Computed values

## hexagonal ThRb₂Si₃O₉ in P6₃/m
r²SCAN results
basal-plane hole effective mass: 23 m_0
hole effective mass along the c axis: 1.4 m_0

## monoclinic Sr₂SnO₈H₈ in P2₁/c
r²SCAN results
hole effective mass along the c axis: 5.8 m_0
hole effective mass along b: 8.8 m_0
effective mass of holes normal to the (100) plane: 20 m_0

## trigonal Cs₃As₅O₉ in P31m
r²SCAN results
basal-plane hole effective mass: 3.0 m_0
hole effective mass along the c axis: 11 m_0

## hexagonal BaBr₂
r²SCAN+rVV10 results
basal-plane hole effective mass: 2.7 m_0
hole effective mass along the c axis: 1.6 m_0

## orthorhombic MnSr₂Sb₂ in Pnma
r²SCAN+rVV10 results
hole effective mass along the c axis: 0.64 m_0
hole effective mass along b: 1.2 m_0
hole eff. mass (a direction): 15 m_0

## RbKGa2F8 in I-4
r²SCAN results
basal-plane hole effective mass: 44 m_0

## monoclinic C₁₂H₁₂Br₂MnN₄O₂ in C2/c
r²SCAN+rVV10 results
hole eff. mass (a direction): 4.3 m_0

## BaYFeO4 in Pnma
r²SCAN+U results
hole effective mass along b: 0.84 m_0
hole eff. mass (a direction): 6.5 m_0
hole effective mass along the c axis: 18 m_0

## rhombohedral Gd₂C₃N₆ in R3̄c
r²SCAN results
basal-plane hole effective mass: 4.0 m_0
hole effective mass along the c axis: 2.1 m_0

## triclinic C₁₂H₁₄N₂O in P1̄
r²SCAN+rVV10 results
hole mass 5° off [101̄]: 8.0 m_0
effective mass of holes at 4° to the b-axis: 18 m_0

## RbFeIrO6 in C2
r²SCAN+U results
effective mass of holes normal to the (100) plane: 1.9 m_0
hole effective mass along b: 7.9 m_0
hole effective mass along the c axis: 14 m_0

## orthorhombic InNa₅Cl₈ in Cmmm
r²SCAN+rVV10 results
hole eff. mass (a direction): 1.3 m_0
hole effective mass along b: 7.7 m_0
hole effective mass along the c axis: 7.8 m_0

## tetragonal AlAcSr₂O₅ in I4/mcm
r²SCAN results
basal-plane hole effective mass: 1.5 m_0
hole effective mass along the c axis: 7.3 m_0

## Rb3V2Cl2F5 in I4/mmm
r²SCAN+U results
basal-plane hole effective mass: 37 m_0

## orthorhombic Ra₃Na₄P₄ in Immm
r²SCAN+rVV10 results
hole effective mass along b: 0.36 m_0
hole eff. mass (a direction): 0.87 m_0
hole effective mass along the c axis: 4.3 m_0

## orthorhombic Nb₂Sr₂O₇ in Cmcm
r²SCAN results
hole effective mass along the c axis: 1.3 m_0
hole eff. mass (a direction): 33 m_0
hole effective mass along b: 41 m_0

## monoclinic C₁₄H₂₀CoSi₂ in P2₁
r²SCAN+rVV10 results
hole effective mass along the c axis: 49 m_0

## wurtzite-stannite ZnAg₂SiS₄
r²SCAN results
hole eff. mass (a direction): 0.53 m_0
hole effective mass along b: 2.3 m_0
hole effective mass along the c axis: 3.1 m_0

## tetragonal CdLiFrS₂ in I4̄m2
r²SCAN+rVV10 results
basal-plane hole effective mass: 1.9 m_0
hole effective mass along the c axis: 0.92 m_0

## orthorhombic FeLiSe₄O₁₀ in Pnc2
r²SCAN+U results
hole eff. mass (a direction): 0.64 m_0
hole effective mass along the c axis: 2.6 m_0
hole effective mass along b: 4.8 m_0

## ZnMn3O6 in P21/c
r²SCAN+U results
effective mass of holes at 13° to the bc-plane normal: 3.4 m_0
valence-band hole effective mass at an angle of 13° to c: 7.0 m_0
hole effective mass along b: 8.9 m_0

## W2MoSe6 in P3m1
r²SCAN+rVV10 results
basal-plane hole effective mass: 0.89 m_0
hole effective mass along the c axis: 3.8 m_0

## rhombohedral SmPm₃Na₄S₈ in R3̄m
r²SCAN results
basal-plane hole effective mass: 1.8 m_0
hole effective mass along the c axis: 1.0 m_0

## orthorhombic Ag₂ErGdS₄ in Cmm2
r²SCAN results
hole effective mass along the c axis: 0.70 m_0
hole eff. mass (a direction): 0.71 m_0
hole effective mass along b: 0.74 m_0